{"compound": "tetragonal CGeSi2", "space_group": "P-4m2, #115", "method": "PBE", "remark": "doubtful: the cell and its end members may not have kept one structure", "SiGe–SiC mixing energy (F-43m endmembers as reference) [meV per atom]": 448.3}
{"compound": "cubic CGe3Si4", "space_group": "P-43m, #215", "method": "r2SCAN", "remark": "doubtful: it includes the strain energy of another functional's geometry", "SiGe–SiC mixing energy (F-43m endmembers as reference) [meV per atom]": 285.0}